Simulation summary

Calculations on orthorhombic Mo2NiB2 with r²SCAN yield an rms electron velocity at the Fermi level of 3.57 10⁵ m/s, a plasma frequency along the a axis of 3.23 eV, a b-axis plasma energy ħω_p of 3.49 eV and an unscreened plasma frequency along c of 3.27 eV.